Calculated properties

HSE06 gives Ca$_{2}$CuZn$_{2}$Sb$_{3}$ (calcium copper zinc antimonide) (P6$_{3}$/mmc) a calculated E$_{g}$^dir of 0.24 eV, a density of 5.32 g/cm3 and an energy relative to the most stable decomposition products of -2 meV per atom.
r2SCAN+U gives Sr$_{6}$Fe$_{2}$O$_{9}$ (strontium iron oxide) (Cmmm) a largest local moment of 3.70 μ_B, a net magnetization of 0.00 T and an energy of the lowest non-ferromagnetic order relative to the ferromagnetic state of -245.8 meV per magnetic atom.
PBE predicts that Mg$_{2}$AgAlGe$_{2}$ (magnesium silver aluminum germanide) (P$\bar{4}$m2) has a density of 4.69 g/cm3, an energy relative to the most stable decomposition products of 73 meV per atom, an atomisation energy per atom of 2.83 eV per atom and a density of states at the Fermi level of 0.30 per eV per atom.
HSE06 predicts that NdCuS$_{2}$ (neodymium copper sulfide) (P2$_{1}$/c) (remark: 4f levels left out) has a calculated E$_{g}$^dir of 2.07 eV.
r²SCAN predicts that Mn2CoH7 (Imm2) has a largest local moment of 3.38 μ_B, a net magnetization of 0.00 T and an energy of the lowest non-ferromagnetic order relative to the ferromagnetic state of -166 meV per magnetic atom.
r²SCAN gives EuSiB2O6 (P1) a volume of 10.3 Å3/atom.
r²SCAN gives Dy3Te2S3 (C2/m) (remark: 4f levels left out) a calculated E$_{g}$^dir of 2.21 eV.
DD-r2SCANH gives NaH$_{2}$SO$_{4}$(HSO$_{4}$) (P1) a calculated bandgap of 11.12 eV.
r²SCAN predicts that Ca$_{2}$WPN$_{5}$ (Cc) has a density of 4.16 g/cm3 and an atomisation energy per atom of 5.40 eV per atom.
r²SCAN predicts that intermetallic TiV$_{2}$W (F$\bar{4}$3m) has a net magnetization of 0.00 μB per atom.
HSE06 gives scheelite-type YVO$_{4}$ a calculated bandgap of 4.40 eV. When YVO4 (I41/amd) is measured, the band gap is 3.5 eV.
r²SCAN gives Ni$_{6}$AlSi (nickel aluminum silicide) (P4/mmm) a largest local moment of 0.26 μ_B, a net magnetization of 0.17 T, an unsigned degree of spin polarisation at E$_{F}$ of 72 % and an energy of the lowest non-ferromagnetic order relative to the ferromagnetic state of 12 meV per magnetic atom.
r²SCAN predicts that Na5VO4F2 (P21/c) has a net magnetization of 0.00 μB per atom.
r²SCAN predicts that KPd$_{2}$P$_{2}$ (potassium palladium phosphide) (I4/mmm) (spin-paired calculation) has a bulk modulus K of 35 GPa.
r²SCAN predicts that K3AuSn4 (Pmmn) has a density of 4.50 g/cm3, an energy relative to the most stable decomposition products of -42 meV per atom and an atomisation energy per atom of 2.76 eV per atom.
r²SCAN predicts that MnTe (manganese telluride) (P$\bar{3}$m1) has a density of 4.80 g/cm3, an energy relative to the most stable decomposition products of 19 meV per atom and an atomisation energy per atom of 3.34 eV per atom. Measurements on MnTe (P63/mmc) find a cohesive energy of 585 kJ/mol (heats of formation). Measurements on MnTe (hexagonal, P63/mmc) find a density of 6 g/cm³ (298 K).
r2SCAN+U gives Rb$_{3}$CrF$_{7}$ (rubidium chromium fluoride) (P4/mbm) a heat of formation of -2.96 eV per atom.
r2SCAN+U predicts that NaGaV2Cl6 (P312) has a volume of 23.9 Å3/atom.
r2SCAN+rVV10 gives KCaCl$_{3}$ (potassium calcium chloride) (Pnma) a density of 2.21 g/cm3, an energy relative to the most stable decomposition products of -6 meV per atom and an atomisation energy per atom of 4.04 eV per atom. As measured, KCaCl3 (Pnma) has a density of 2.155 g/cm³ (chlorocalcite, calculated from unit cell, X-ray).
HSEsol predicts that KMgP (P-43m) has a calculated E$_{g}$^dir of 2.02 eV, a density of 2.07 g/cm3 and an energy relative to the most stable decomposition products of 227 meV per atom.
PBE gives EuVO$_{3}$ (europium vanadium oxide) (Pm$\bar{3}$m) a density of 7.29 g/cm3, an energy relative to the most stable decomposition products of 7 meV per atom, an atomisation energy per atom of 6.10 eV per atom and a density of states at the Fermi level of 0.93 per eV per atom.
r²SCAN predicts that URh2Ge2 (P4/nmm) has a density of 11.00 g/cm3, an energy relative to the most stable decomposition products of -26 meV per atom, an atomisation energy per atom of 5.54 eV per atom and a density of states at the Fermi level of 0.72 per eV per atom.
r2SCAN+U predicts that NiFeF$_{6}$ (nickel iron fluoride) (P$\bar{1}$) has a density of 4.08 g/cm3.
r²SCAN predicts that intermetallic SrAg (Pm$\bar{3}$m) has a heat of formation of -0.23 eV per atom.
r2SCAN+rVV10 predicts that PdGeS (Cc) has a bulk modulus K of 93 GPa.
r²SCAN gives Li$_{2}$GeO$_{3}$ (C2/m) a net magnetization of 0.00 μB per atom.
r²SCAN predicts that Sr2PbO4-type Cd$_{2}$SnO$_{4}$ has a density of 7.62 g/cm3, an energy relative to the most stable decomposition products of -16 meV per atom and an atomisation energy per atom of 3.94 eV per atom.
r2SCAN+rVV10 predicts that TlHg2SbTe4 (R-3m) has a shear modulus of elasticity of 12 GPa and a Young's modulus E of 34 GPa.
r²SCAN gives SrSeO$_{3}$ (Pnma) a net magnetization of 0.00 μB per atom.
r²SCAN predicts that Ag$_{5}$Pb$_{2}$O$_{6}$ (silver lead oxide) (P$\bar{3}$1m) has a net magnetization of 0.00 μB per atom.
r2SCAN+rVV10 gives FeCl$_{2}$ (iron chloride) (P6$_{3}$/mmc) a largest local moment of 3.55 μ_B, a net magnetization of 0.00 T and an energy of the lowest non-ferromagnetic order relative to the ferromagnetic state of -2 meV per magnetic atom. Measurements on FeCl2 (hexagonal, R-3m) find an ordered moment of 4.4 μB (for Fe, neutron diffraction). Measurements on FeCl2 (phase not stated) find a saturation magnetisation of 0.758 T (single crystal, along c, 1.3 K, field-induced saturation of a metamagnet).
r²SCAN predicts that Cs$_{2}$SiF$_{6}$ (P$\bar{3}$m1) has a net magnetization of 0.00 μB per atom.